diamond-cubic Ge (Fd-3m), O on Ge's site, neutral, O relaxed off the site / DFT-HSE06 (remark: from a small supercell, whose images affect the defect strongly; rough, as it relaxed to another structure than r2SCAN's; that move may be an artifact of one k-point; rough, as its distortion may be an artifact of one k-point) / distance from O to Ge (the nearest Ge among the neighbors of O and of its starting site): 2.00 Å / distance from O to Ge (the 2nd to 3rd nearest Ge among the neighbors of O and of its starting site): 2.08 Å / distance from O to Ge (the 4th nearest Ge among the neighbors of O and of its starting site): 3.04 Å